Computed values

Compound, Space group, System, Theory, Result
Y3Te4, I4/mmm, -, r²SCAN, density 5.61 g/cm^3; decomposition energy (negative if stable) 46 meV atom⁻¹; atomisation energy per atom 4.70 eV per atom; density of states at the Fermi energy 0.30 per eV per atom
Sc₂N, P3̄m1, non-spin-polarized, r2SCAN+rVV10, density 3.58 g/cm^3; atomisation energy per atom 5.84 eV per atom; density of states at the Fermi energy 0.861 per eV per atom